We ran DFT (PBEsol) on the C$_{N}$ defect (site 3 of 3) in Hf$_5$NbN$_6$ (hafnium niobium nitride) [P$\bar{6}$m2] (on 1 of 24 sublattice sites) and found that its density of states N(E) averaged over approximately E$_F$ ± 0.4 eV is 0.259 states/eV per atom. When the Ba-Pt-Au-Zn compound Ba$_6$PtAu$_2$Zn [R3] is calculated with HSE03, the density of states N(E) averaged over approximately E$_F$ ± 0.4 eV is 0.705 states/eV per atom. We ran HSE06 hybrid DFT on a neutral Pd vacancy (next to 6 In and 6 Pd) in Pd2In [C2/m] (36-atom cell) and found that its density of states N(E) averaged over approximately E$_F$ ± 0.4 eV is 0.267 states/eV per atom. We ran DFT-LDA on Ti$_2$Sn$_2$SSe$_7$ [P1] and found that its density of states N(E) averaged over approximately E$_F$ ± 0.4 eV is 0.424 states/eV per atom. We ran optPBE-vdW on a sheet of WMo2O8 and found that its density of states N(E) averaged over approximately E$_F$ ± 0.4 eV is 0.283 states/eV per atom. We ran HSE06 hybrid DFT on the neutral V$_{Ag}$ defect in Pt-Au-Ag compound PtAu$_4$Ag [Cmmm] (supercell of 36 atoms) and found that its density of states N(E) averaged over approximately E$_F$ ± 0.4 eV is 0.245 states/eV per atom. When the neutral V$_{Zn}$ defect in Mg-Zn compound MgZn$_4$ [C2/m] (supercell of 30 atoms) is calculated with r2SCAN meta-GGA, the density of states N(E) averaged over approximately E$_F$ ± 0.4 eV is 0.305 states/eV per atom. When the In$_{Zn}$ defect in Y-Pd-Zn compound YPdZn [P31m] (on 1 of 9 sublattice sites) is calculated with DFT (PBEsol), the density of states N(E) averaged over approximately E$_F$ ± 0.4 eV is 0.650 states/eV per atom. We ran HSE06+D3(BJ) on vanadium replacing Ta (site 2 of 2) in 4H(b)-tantalum(IV) selenide (with 6.25% vanadium) and found that its density of states N(E) averaged over approximately E$_F$ ± 0.4 eV is 0.320 states/eV per atom, its spin polarization near the Fermi level is -7.48 % and its max. atomic spin moment m$_s$ is 1.929 Bohr magnetons. We ran DFT (PBEsol) on the Sc$_{La}$ defect in Sr-La-Y-Co compound SrLaY$_2$Co [P2/m] (on 1 of 6 sublattice sites) and found that its density of states N(E) averaged over approximately E$_F$ ± 0.4 eV is 1.197 states/eV per atom. We ran HSE06 hybrid DFT on Ta12MoW5 [Cm] (middle pair) and found that its density of states N(E) averaged over approximately E$_F$ ± 0.4 eV is 0.797 states/eV per atom. We ran DFT (PBEsol) on the Si$_{Ga}$ defect (4-fold site) in Ba$_2$CuGa$_3$Ge$_4$ (barium copper gallium germanide) [C222] (on 1 of 9 sublattice sites) and found that its density of states N(E) averaged over approximately E$_F$ ± 0.4 eV is 0.318 states/eV per atom. When the Ca-Pt-Au compound Ca$_2$PtAu [P4/mmm] is calculated with optB88-vdW, the density of states N(E) averaged over approximately E$_F$ ± 0.4 eV is 0.436 states/eV per atom. When the Ti-Nb-Cu compound TiNbCu [P4/nmm] is calculated with r2SCAN meta-GGA, the density of states N(E) averaged over approximately E$_F$ ± 0.4 eV is 0.842 states/eV per atom. We ran DFT (PBEsol) on a neutral Rh vacancy in CaRh2 [Fd-3m] (24-atom cell) and found that its density of states N(E) averaged over approximately E$_F$ ± 0.4 eV is 1.019 states/eV per atom. We ran BEEF-vdW on the Au-Cu-Ga compound Au$_4$CuGa$_2$ [Pbam] and found that its density of states N(E) averaged over approximately E$_F$ ± 0.4 eV is 0.297 states/eV per atom.